Formula & Space group & System & Functional & Remark & Reciprocal of the direction-averaged inverse hole effective mass [m_0] \\
\hline
Se$_{5}$S & P1 & -2% strain applied along the [001] axis & GLLB-SC & doubtful & 0.426 \\